First-principles data

1. initially bare a-InGaZnO4 with 12.0 HCl adsorbed per nm², removal of one surface atom as InCl3(g), 1.16 nm² cell: rev-vdW-DF2//r2SCAN+rVV10 (remark: not checked against measurements; a rebuilt layer, which a real surface needn't reach; an upper bound; one patch of a glass that a learned potential made) energy cost of removal at the easiest site found, with any ligands abstracted from the surface 1.89 eV
2. low-cristobalite SiO2 (101) facet terminated by single silanols at 4.9/nm², C atom (in C4H11O3Si; bonded to 3 H and C; one of 2 alike) of the adsorbed product of the step O-Si(OEt)3* + H2O → O-Si(OH)(OEt)2* + EtOH (earlier: Si(OEt)4 binds at O-H and loses OEt as EtOH), coverage 0.61 per nm²: HSE06 ΔSCF on r2SCAN+rVV10 geometries (remark: its lab check passed, but had no case like this; the product may have lower forms) C 1s core-electron binding energy (CEBE) from the adsorbate-free substrate's vacuum level on a scale anchored to one measured line 290.23 eV
3. monoclinic HfO2 (space group P2_1/c), P_{Hf} center, net spin 0 μB at charge +1 and 1 μB at charge 0, in a metastable form at charge 0: HSE06 + one-dimensional multiphonon theory (remark: one charge is never the lowest (negative U); from an extrapolated curve; near or past the s-wave limit, so it only shows fast capture; such values missed their lab check badly, and real capture can be far faster) direct multiphonon electron capture cross-section at 300 K, charge state +1 1.2e-13 cm², direct multiphonon electron capture cross-section at 150 K, charge state +1 1e-13 cm², direct multiphonon electron capture cross-section at 450 K, charge state +1 1.3e-13 cm², direct multiphonon rate coefficient for electron capture at T = 300 K into the defect with initial charge q = +1 1.2e-06 cm³/s, activation energy of the electron capture cross-section near 300 K, charge state +1 0.01 eV
4. P at the (11-22)[1-100] symmetric tilt grain boundary in hcp Ru, 1.06 solute atoms per nm²: DFT (PBEsol) (remark: the same calculation in r2SCAN missed its lab check) segregation energy at the most stable site, relative to the most stable site in bulk Ru (negative = bound) -0.63 eV